PBEsol ΔSCF on r2SCAN+rVV10 geometries predicts that an F atom (bonded to Si of the surface) of reacted ClF3 (split into ClF (with no bond to the surface), CH3F (with CH3 from the slab, with no bond to the surface) and F (on Si)) on amorphous SiO2 with 4.1 Si-CH3 groups/nm² (coverage 0.69 per nm²) (remark: not checked against measurements; one small patch, and a learned potential made the glass; other products may be lower) has a F 1s binding energy shift relative to the average over inequivalent F atoms bonded to Cl in gas-phase ClF3 of -0.96 eV.